O2 adsorbed on the Ru(10-15) surface at an ethylbenzene precoverage of 1.8 nm⁻², 1.69 nm² cell, PhEt: ethylbenzene by rev-vdW-DF2 (remark: an adsorbed state may be short-lived; only a state on top of the layer, and a chemisorbed one may have been missed; it may split as it lands) => O–O bond length in the adsorbate 1.25 Å